BeO (space group P4$_2$/mnm, #136), +3% equibiaxial strain in (100), other strain components zero by DFT (PBEsol) → m$_h$* (harmonic average over directions) 3.714 mₑ, median optical excitation energy 13.14 eV, elastic strain energy 18.76 meV atom⁻¹, mean biaxial stress (tension positive) 13.66 GPa
cyclohexasulfur (S), (11$\bar{2}$0) plane strained biaxially by -0.75% by HSE06+D3 → calculated band gap E$_g$ 3.39 eV; vs measured: unstrained S (native sulfur, Fddd): band gap = 2.6 eV (approximate)
CdPb$_3$S$_4$ (space group P$\bar{4}$3m, #215) by TASK → median optical excitation energy 5.874 eV
VAg$_3$Sc$_3$Te$_8$ (space group R$\bar{3}$m, #166), external pressure of 3 GPa by DFT (PBEsol) → lattice constant a 7.822 angstrom, lattice constant c 21.21 angstrom, calculated density 6.783 g/cm3, average nearest-neighbor distance ⟨d$_{NN}$⟩ 2.812 angstrom, minimum first-shell distance around Ag 2.881 angstrom, longest Ag–X distance (X = first-shell neighbor) 2.892 angstrom
Zr4RuNi (space group P4/mmm) by RPA@r2SCAN → formation energy -0.32 eV/atom
TaFe6Zn (space group P4/mmm) by PBEsol+DMFT → maximum dynamically screened moment of a d shell in the paramagnetic state 1.525 μB, max. instantaneous d moment 2.178 μB
InSn$_2$AgTe$_4$ (space group P2/m, #10), (100) plane strained biaxially by +3% by PET-OMAD-S (machine-learned potential) → elastic strain energy 8.799 meV atom⁻¹, mean biaxial stress (tension positive) 1.610 GPa
Ta$_2$Sc$_2$BC$_2$ (space group P1, #1), at the lattice parameters of Sc$_2$Mo$_2$BC$_2$ by HSE03 → calculated band gap E$_g$ 0.00 eV